Simulation summary

According to rev-vdW-DF2//r2SCAN+rVV10, the reaction CCTBA → CO* + C11H10Co2O5* (dissociative adsorption) on unpassivated TiN(100) surface (surface cell area 1.16 nm²) (remark: r2SCAN+rVV10 missed its lab check on barriers) has an energy barrier measured from the adsorbed state of 0.74 eV, an apparent activation energy (TS relative to the separated reactants) of -1.39 eV, a ΔE‡_rev of 0.68 eV and a max(Ej − Ei) over all states i and later states j of the reaction path of 0.74 eV.
At the harmonic transition-state theory on r2SCAN+rVV10//rev-vdW-DF2 level, Ir(CH2CHCH2)2(ads) → Ir(CH2CHCH2)(CH2CHCH)(ads) + H(ads) on the Ir(111) surface (remark: the same calculation in rev-vdW-DF2 missed its lab check on barriers) shows a log₁₀ of the forward rate constant kf (s⁻¹) at 200 °C of 10.3, a log₁₀ of the forward rate constant kf (s⁻¹) at 300 °C of 10.7, a log₁₀ of the forward rate constant kf (s⁻¹) at 400 °C of 11.0 and a log10 of the backward rate constant in site⁻¹ s⁻¹ at 300 °C and unit coverages of 5.7.
At the r²SCAN level, a Zn atom (with a share of the trapped electrons; neighbours O at 1.97, 2.11 and 2.30 Å; nearest metal Ga at 2.44 Å; 2.33 Å from the defect) at interstitial H (charge -1; as a hydroxyl; nearest metals Zn at 2.2 Å, Zn at 2.3 Å, Ga at 2.4 Å, Ga at 2.5 Å and Zn at 2.6 Å) in Ga-Zn-O in the amorphous phase (Ga:Zn at. ratio 1:1) (remark: a learned potential made the glass; metals trap two of the electrons; includes a lasting rearrangement of the glass) shows an increase in s-electron count within the atomic sphere relative to the same atom without the defect of 0.09.
At the r2SCAN+rVV10 on r2SCAN geometries level, one impact of a neutral 25 eV Ar atom on tetragonal α-cristobalite SiO2(101) with a surface OCH3 coverage of 4.9 per nm² (incident along the normal, on a line that passes 2.00 Å from H 1.9 Å above the top and 1.51 Å from H 0.6 Å above the top, slab at 0 K) (remark: not checked against measurements; one trajectory, not a mean) shows an irreversible energy change: relaxed slab with the Ar and all ejecta at rest, over the untouched slab and the free projectile of 2.03 eV.
According to PBEsol on HSE06 geometries, ruthenium incorporated on the zirconium sublattice (Ru_Zr) in monoclinic zirconium dioxide [P21/c] (charge +2, spin 1, about C1 symmetry, nucleus: Ru with 7 O at 1.84 to 2.15 Å, part of the defect and with the most spin) (remark: the ground state is unsure) has a net unpaired spin inside the atomic Voronoi polyhedron of 1.172 electrons.
According to HSE, F on O's site next to a vacancy of O in ZrSiO4 [I41/amd] (charge 0, spin 1/2, about Cs symmetry, nucleus: F with 2 Zr at 2.09 to 2.28 Å and 1 Si at 2.33 Å, part of the defect, 2.33 Å from the atom with the most spin) (remark: this charge is never the stable one; in a test radical the isotropic part was over 25% off the all-electron value) has a smallest-magnitude ¹⁹F HFC tensor principal component of 346 MHz, a middle-magnitude ¹⁹F HFC tensor principal component of 347 MHz, a principal fluorine-19 hyperfine coupling of greatest magnitude of 485 MHz and a core contribution to the ¹⁹F Fermi-contact hyperfine coupling of -22.8 MHz.
At the r2SCAN ΔSCF on r2SCAN+rVV10 geometries level, an N atom (in NH; bonded to H, and to N of the surface; accepting an H bond from N) of reacted atomic N (turned into NH (with H from the slab, on N)) on β-Si3N4(0001) with 6.0 NH2 and 6.0 NH per nm² (coverage 0.67 per nm²) (remark: its lab check passed, but had no case like this; other products may be lower; about the mean of a spin-split line) shows a N 1s core-level shift excluding final-state screening, relative to the same line of the substrate of 1.81 eV.
According to r²SCAN, tungsten carbide [P-6m2] (WC-type phase, uniaxially strained normal to (11-20), no Poisson relaxation) has a volume strain εV in tension at ε = 36% of 36.0 %.
At the PBEsol on HSE06 geometries level, Si on La's site in hexagonal La2O3 [P-3m1] (charge 0, spin 1/2, about Cs symmetry, nucleus: La with 7 O at 2.35 to 2.76 Å, 4.06 Å from the atom with the most spin, mean of 2 alike) (remark: this charge is never the stable one; probably depends on the cell's size) shows a net unpaired spin inside the atomic Voronoi polyhedron of 0.005 electrons.
According to harmonic transition-state theory on optB88-vdW//rev-vdW-DF2, the reaction cyclo[CH(SiCl3)CHCHCHCH]* → (Cp)* + SiCl3* on Si-terminated HfSi(210) (axes b < c < a) (remark: the same calculation in rev-vdW-DF2 missed its lab check on barriers) has a log₁₀ of the forward rate constant kf (s⁻¹) at 200 °C of 7.6, a log₁₀ of the forward rate constant kf (s⁻¹) at 300 °C of 8.5, a log₁₀ of the forward rate constant kf (s⁻¹) at 400 °C of 9.1, a log10 of the backward rate constant in site⁻¹ s⁻¹ at 300 °C and unit coverages of -9.3 and a log10 of the reaction probability per gas-surface collision at 300 °C of 0.0.
According to r²SCAN, an O atom (bonded to 2 In and 1 Ga; to 3 In without the defect; 3.83 Å from the defect) at interstitial H (charge +1; as a hydroxyl; nearest metals Ga at 2.6 Å, In at 2.6 Å, In at 2.8 Å, In at 3.0 Å and In at 3.3 Å) in amorphous In-Ga-Zn-O (In:Ga:Zn = 4:1:1) (remark: not checked against measurements; a learned potential made the glass; the structure isn't a minimum in HSE06; includes a lasting rearrangement of the glass; without the cell's charged background, about 0.2 eV higher per unit of positive charge; with the core hole its sign may differ) has an initial-state O 1s core-level binding energy shift relative to the O average in the defect-free film of -0.25 eV and an O 1s BE shift (initial state only, same atom, defective minus pristine) of 0.28 eV.
According to HSE06 on r2SCAN geometries, an excess Ag atom in non-crystalline Ta2O5 (q = +2, midgap Fermi level, mean over the most stable site in each supercell) (remark: not checked against measurements; a learned potential made the glass) has a solution energy relative to a free Ag atom of -0.93 eV.
At the r²SCAN level, vacancy-mediated migration of yttrium in dinickel silicide [Pnma] (substitutional on the Ni site, paired with a Ni vacancy, b < a < c setting) (remark: not checked against measurements; an upper bound; activation energies built on it missed their lab check) shows a migration energy along [100] of 1.66 eV, an upper bound on the migration barrier for three-dimensional diffusion of 1.89 eV and a highest transition-state energy among the impurity hops, referenced to the ground-state impurity–vacancy complex of 1.06 eV.
According to HSE, Ag on Hf's site in HfZrO4 [Pc] (net spin 1 μB at charge -2 and 0 μB at charge -3) (remark: such values missed their lab check) has a photoluminescence linewidth at 0 K for recombination of a conduction-band electron with the defect in charge state -2 of 0.57 eV.
According to PBE0-D3(BJ)/SMD//B3LYP-D4, HF2⁻-induced Si–Si bond breaking in water at a Si(OH)2-Si edge position of the H-passivated Si10 cage mimicking Si(100) (1 M etchant, 3 more waters treated explicitly, associative channel, distinct from the lowest-lying path found) (remark: this method missed its lab check) has an effective activation Gibbs energy at 25 °C (maximum rise above the lowest preceding minimum, reactants included) of 70.0 kJ/mol.
According to r2SCAN with semicore states, an In atom (bonded to 6 O at 2.09 to 2.39 Å) in In-Ga-O in the amorphous phase (In:Ga at. ratio 1:2) (melt-quench model no. 4, without defects) (remark: such values missed their lab check, which had only other elements; a learned potential made the glass) has a ¹¹⁵In nuclear quadrupole coupling constant (C_Q) of 243 MHz.